Compound & Symmetry & System & Method & Remark & Valence band maximum below the vacuum level [eV] \\
\hline
rock-salt RbBr & Fm-3m & (110) surface, 14.5 Å film & PBE0@PBE & - & 6.79 \\
S3Sb2 & - & two-dimensional crystal & HSEsol & - & 6.55 \\
BiSbTe3 & R3m & two-dimensional crystal, 2 layers & r2SCAN+rVV10 & doubtful & 4.97 \\
CsKS & F-43m & (110)-oriented surface, 5.5 Å film & HSE06@PBE & - & 3.75 \\
S6Sn2Ti & C2/m & two-dimensional crystal, 1 layer & r2SCAN & - & 6.70 \\
GaInMgO4 & R3m & (11-20)-oriented surface, 8.3 Å film & optB86b-vdW & - & 6.12 \\
CdPbSeTe & R3m & (11-20)-oriented surface, 8.5 Å film & HSE06 & - & 5.28 \\
GeSb2Te4 & R3m & two-dimensional crystal, 1 layer & LDA & doubtful & 4.77 \\
ordered In0.5Sc0.5N & Cm & (010)-oriented surface, 7.1 Å film & PBEsol & - & 4.55 \\
ordered Ga0.2Al0.8P & I-4 & (100)-oriented surface, 17.4 Å film & HSE06@PBE & - & 6.01 \\
ZrO2 & P42/nmc & (100) surface, 10.9 Å film & r2SCAN+rVV10 & doubtful: the cells may differ in a second way, such as a distortion that only some of them made, so their differences needn't come from the stated change & 6.25 \\
cubic BAs & F-43m & (110) surface, 15.3 Å film & r2SCAN & - & 5.27 \\
BiGeSbTe4 & R3m & two-dimensional crystal, 1 layer & rev-vdW-DF2 & doubtful & 5.37 \\
GeN4Si2 & P2_1/m & (010)-oriented surface, 7.4 Å film & HSE06 & - & 6.65 \\
2H-CuGaO2 & P63/mmc & (11-20) surface, 7.4 Å film & PBEsol & - & 4.82 \\
AgNO2 & Imm2 & two-dimensional crystal, 2 layers & HSE06@PBE & - & 7.45 \\